Calculated properties

With MACE-MPA-0 (machine-learned potential), we obtain for ZrNbTiN3 [P6322] a formation energy of -1.3 eV per atom. Calculations on CdCu intermetallic [No. 187] with GGA-PBEsol yield a formation energy of 0.1 eV per atom. Calculations on GaB2NP2 [P3m1] with GGA-PBEsol yield a formation energy of -0.5 eV per atom. With r²SCAN+D3(BJ), we obtain for Ta2Ti2SeS [No. 74] a formation energy of -1.0 eV per atom. With GGA-PBEsol, we obtain for Y2Ir3Zn intermetallic [No. 166] a formation energy of -0.7 eV per atom. With r²SCAN, we obtain for HgCd2S2Te [No. 119] a formation energy of -0.5 eV per atom. With rSCAN, we obtain for thorium indium fluoride (ThIn2F6) [No. 189] (remark: doubtful: it includes the strain energy of another functional's geometry) a formation energy of -3.3 eV per atom. Calculations on MgZrIrCo intermetallic [No. 216] with MS2 (remark: doubtful: it includes the strain energy of another functional's geometry) yield a formation energy of -0.5 eV per atom. Calculations on MnGa2In6 intermetallic [No. 189] with HSE yield a formation energy of 0.1 eV per atom. With PET-OMat-S (machine-learned potential), we obtain for tungsten nickel boride (WNiB) [No. 63] a formation energy of -0.3 eV per atom. Calculations on ruthenium lead phosphide (RuPb4P4) [No. 1] with SOGGA11 yield a formation energy of 0.0 eV per atom. Calculations on Au3AgCu2 intermetallic [No. 123] with r²SCAN yield a formation energy of -0.1 eV per atom. Calculations on AgTlGeF6 [P312] with SevenNet-l3i5 (machine-learned potential) yield a formation energy of -2.1 eV per atom. With DFT-LDA, we obtain for LaPtPdAu [Pmmm] a formation energy of -0.7 eV per atom. With r²SCAN, we obtain for Hf2SiP3 [No. 115] a formation energy of -0.9 eV per atom. With PET-OMAD-S (machine-learned potential), we obtain for hafnium indium nitride (Hf3InN) [No. 47] a formation energy of -0.9 eV per atom. Calculations on BiSbF6 [No. 38] with GGA-PBEsol yield a formation energy of -2.3 eV per atom. With r²SCAN, we obtain for lanthanum zinc silicide (LaZnSi3) [No. 119] a formation energy of -0.3 eV per atom. Calculations on Na4Ag2Br3Cl3 [Amm2] with r²SCAN+D3(BJ)-ATM (remark: doubtful: it includes the strain energy of another functional's geometry) yield a formation energy of -1.6 eV per atom. With DFT-LDA, we obtain for CdGa2Se4 [P-42m] a formation energy of -0.6 eV per atom. With HSE, we obtain for WTi3C3N [No. 160] (remark: doubtful: it includes the strain energy of another functional's geometry) a formation energy of -1.0 eV per atom. With mBEEF, we obtain for Mg3Y2Sc intermetallic [No. 123] a formation energy of -0.1 eV per atom. With GGA-PBEsol, we obtain for ordered GaP0.875As0.125 [No. 156] a formation energy of -0.4 eV per atom. With GGA-PBEsol, we obtain for CSi11 [P3m1] a formation energy of 0.2 eV per atom. Calculations on InOF [P21/c] with WC (remark: doubtful: it includes the strain energy of another functional's geometry) yield a formation energy of -2.0 eV per atom. With r²SCAN, we obtain for scandium copper telluride (ScCuTe2) [No. 160] a formation energy of -0.9 eV per atom. With HSE, we obtain for Cs2AgNbSe4 [Fddd] a formation energy of -1.1 eV per atom. Calculations on TaSi5C6 [No. 156] with vdW-DF-cx (remark: doubtful: it includes the strain energy of another functional's geometry) yield a formation energy of -0.1 eV per atom. With GGA-PBEsol, we obtain for CSi2Ge3 [No. 44] a formation energy of 0.3 eV per atom. Calculations on AlInBSb3 [No. 31] with PET-OMAD-S (machine-learned potential) yield a formation energy of 0.2 eV per atom. Calculations on tantalum titanium carbide (TaTi5C6) [No. 164] with PBEsol+SOC (remark: doubtful: it includes the strain energy of another functional's geometry) yield a formation energy of -0.9 eV per atom. Calculations on V2PdGa intermetallic [No. 123] with HSE (remark: doubtful: it includes the strain energy of another functional's geometry) yield a formation energy of -0.4 eV per atom.